crystal, theory, remark, "log10 of the rate constant in cm³ molecule⁻¹ s⁻¹ (100 °C, high-pressure limit)", "log10 of the rate constant in cm³ molecule⁻¹ s⁻¹ (200 °C, high-pressure limit)", "log10 of the rate constant in cm³ molecule⁻¹ s⁻¹ (300 °C, high-pressure limit)", "log10 of the rate constant in cm³ molecule⁻¹ s⁻¹ (400 °C, high-pressure limit)"
the gas-phase abstraction Ti(N(CH3)2)2Cl2 + CH3 → Ti(N(CH3)2)2Cl + CH3Cl, transition-state theory with Eckart tunneling on PW6B95-D3(BJ)//ωB97X-D3(BJ), not checked against measurements, -23.2, -21.1, -19.8, -18.8